According to DFT-r2SCAN, Al₁₁MnSr (C2/m, monoclinic) has a mean Bader basin volume (Sr) of 18.1 Å³, a mean Bader basin volume (Mn) of 18.7 Å³ and a mean Bader basin volume (Al) of 17.3 Å³.